[r2SCAN meta-GGA] calcium chromite [Pnma]: density ρ = 4.84 g/cm³, decomposition energy ΔE_d (compound minus competing phases) = -67 meV atom⁻¹, E_coh per atom = 5.64 eV atom⁻¹; vs experimental value: density 4.87 g/cm³ (β)
[r2SCAN meta-GGA] kotulskite (palladium monotelluride), (213̄0)-oriented surface: workfunction = 4.88 eV
[r2SCAN meta-GGA] CaIrIn2 [Pnma]: density ρ = 8.55 g/cm³, decomposition energy ΔE_d (compound minus competing phases) = -43 meV atom⁻¹, E_coh per atom = 4.06 eV atom⁻¹, N(E_F) = 0.28 per eV per atom
[r2SCAN meta-GGA] Mg₅Co₂Ti₇N₁₄ [C2/m]: theoretical bandgap energy = 0.42 eV
[r2SCAN meta-GGA] Sc₂SiAs [Cmcm], (010)-oriented surface: γ_surf = 0.80 J/m2
[r2SCAN meta-GGA] Ca₅Au₂Tl₄ [Pbam], (210)-oriented surface: γ_surf = 0.77 J/m2
[HSE06 hybrid DFT] ZnInS₂Cl [I4̄]: theoretical smallest valence-to-conduction band separation at the same k-point = 3.02 eV, theoretical band-gap energy (incl. SOC) = 2.99 eV, density ρ = 3.66 g/cm³, decomposition energy ΔE_d (compound minus competing phases) = 19 meV atom⁻¹
[r2SCAN meta-GGA] OsTeS [P2₁3]: ε_elec from r2SCAN = 15.26